Calculated properties

r2SCAN-D4//ωB97X-D3(BJ) gives the gas-phase DEA reaction C₃H₆ + e⁻ → CH₃CHCH⁻ + H (parent molecule: propene) (remark: not checked against measurements) a thermodynamic energy threshold E_thr at 0 K of 3.96 eV.

HSE06 ΔSCF on r2SCAN+rVV10 geometries gives a surface Si atom (bonded to 3 O, and to O of the adsorbate; 0.6 Å below the adsorbate-free surface's top heavy atom) beside adsorbed atomic O on alpha-quartz SiO₂(0001) bearing 9.7 geminal silanol groups per square nanometer (coverage 0.70 per nm²) (remark: its lab check passed, but had no case like this; at best metastable, as a reacted form is lower; a bond of the surface opens) a Si 2p3/2 binding energy (referenced to the vacuum level of the adsorbate-free surface, calibrated to one measured line) of 108.45 eV and a binding energy offset of the silicon 2p3/2 photoemission peak from the substrate's own peak of -0.28 eV.

transition-state theory on r2SCAN+rVV10 (no better than guessing on published processes) predicts that the initial uptake of (cyclopentadienyl)tris(dimethylamido)hafnium after the inhibitor 2,2,6,6-tetramethyl-3,5-heptanedione (enol) (100 Pa; a layer with a one-molecule gap in each cell wherever it stays) on bare Cu(111) as against amorphous SiO₂ with 4.1 × 10¹⁴ OH/cm² (precursor at 10 Pa) (remark: this method missed its lab check on sticking probabilities; first steps on ideal surfaces, not a film's selectivity; one patch of a glass that a learned potential made; the limits are for a further step that takes 1 s or no time; the slab has a lower form; this approach missed its lab check on selectivity; uptake on Cu(111) may be too high; uptake on SiO2 is rough) has a minimum log10 ratio of the uptake rate on Cu(111) to that on SiO₂ at 350 °C of -0.3 and an upper limit of log10 of the uptake rate on Cu(111) over that on SiO₂ at 350 °C of 1.5.

DFT-r2SCAN predicts that a Zn atom (neighbours O at 1.91, 1.93, 1.96 and 2.00 Å; nearest metal Ga at 3.10 Å; 7.06 Å from the defect) at an O vacancy holding one H (charge 0; as H on metal; the missing O was bonded to 1 Ga and 3 Zn; nearest metals Zn at 1.7 Å, Zn at 2.0 Å, Ga at 2.2 Å, Zn at 2.3 Å and Ga at 3.3 Å) in amorphous ternary oxide containing gallium and zinc in a mole ratio of 1 to 1 (remark: not checked against measurements; a learned potential made the glass; the isotropic part lacks core polarization; this form is never the stable one in HSE06) has an isotropic part of the ⁶⁷Zn hyperfine interaction of 8.4 MHz, a principal ⁶⁷Zn hyperfine coupling constant of smallest magnitude of 7.7 MHz, a principal value of A(⁶⁷Zn) with the second-largest magnitude of 8.0 MHz and a ⁶⁷Zn hyperfine tensor eigenvalue of greatest magnitude of 9.5 MHz.

LC-ωPBE-D3(BJ)/SMD//B3LYP-D4 with no outer waters and a literature proton hydration energy predicts that [RuF(H₂O)₅]2+ = [RuF(OH)(H₂O)₄]+ + H+ (aqueous) (remark: the same calculation in ωB97M-V/SMD missed its lab check; the method's mean absolute error on like measurements is 4.1 log units) has an acidity constant pK_a at 25 °C of 0.1.

harmonic transition-state theory on rev-vdW-DF2 gives the reaction Ru(cymene)(chd)* → Ru(cyclo[C(CH(CH3)2)CHCHC(CH2)CHCH])(chd)* + H* on Ru(0001) precovered with 5.0 H per nm² (1.59 nm² cell, chd: 1,3-cyclohexadiene, cymene: p-cymene) (remark: this method missed its lab check on clean surfaces' barriers; the search may have missed a lower arrangement of the layer; may be too fast, as any rise to the separated fragments isn't counted) a log10 of the forward rate constant in s⁻¹ at 200 °C of 10.6, a log10 of the forward rate constant in s⁻¹ at 300 °C of 11.1 and a log10 of the forward rate constant in s⁻¹ at 400 °C of 11.4.

DFT-r2SCAN predicts that Lu-doped wurtzite GaN with Lu on 4.17% of cation sites (stress-free, one quasi-random Ga46Lu2N48 cell, uniform polarization reversal through the layered hexagonal structure) (remark: not checked against measurements) has a switching barrier Eb of 460.6 meV per formula unit, an end-point energy difference of the switching path (final minus initial) at fixed dopant arrangement of 0.0 meV per formula unit and a half of the polarisation reversal 2P_s along the c-axis of 131.1 μC/cm².

r2SCAN ΔSCF on HSE06 geometries gives a Si atom (bonded to 4 C at 1.88 to 1.89 Å; 5.8 Å into the 4H-SiC from the interface at the Si face (0001) of 4H-SiC) in a stack of Al2O3 on 4H-SiC(0001) (remark: atoms' shifts narrowly missed their lab check; one small model of the interface; the frozen core made Si's shifts 12% too large in test molecules) a Si 2p binding energy shift relative to the average inside the 4H-SiC of 0.00 eV.